DFT results

We ran PET-MAD-S 1.6 (machine-learned potential) on Hg3PbTe4 (P-43m) (remark: without LO-TO splitting) and found that its maximum zone-center phonon frequency (no LO-TO splitting) is 122 cm-1.

We ran MACE-MPA-0 (machine-learned potential) on SrCu3O4 (Cmmm) (remark: without LO-TO splitting) and found that its maximum zone-center phonon frequency (no LO-TO splitting) is 510 cm-1.

When In3B2P2As3 (R3m) is calculated with MACE-MPA-0 (machine-learned potential) (remark: without LO-TO splitting), the maximum zone-center phonon frequency (no LO-TO splitting) is 550 cm-1.

We ran SevenNet-0 (machine-learned potential) on InB4N2As3 (R3m) (remark: without LO-TO splitting) and found that its maximum zone-center phonon frequency (no LO-TO splitting) is 977 cm-1.

We ran HISS on ZrSiCSn (P3m1) (remark: without LO-TO splitting) and found that its maximum zone-center phonon frequency (no LO-TO splitting) is 895 cm-1.

When NiB4 (R-3m) is calculated with MACE-MPA-0 (machine-learned potential) (remark: without LO-TO splitting), the maximum zone-center phonon frequency (no LO-TO splitting) is 733 cm-1.

When MgSiF6 (Fm-3m) is calculated with r²SCAN (remark: without LO-TO splitting), the maximum zone-center phonon frequency (no LO-TO splitting) is 740 cm-1.

When Al6Co4NbTa (I4/mmm) is calculated with PET-OMat-S (machine-learned potential) (remark: without LO-TO splitting), the maximum zone-center phonon frequency (no LO-TO splitting) is 376 cm-1.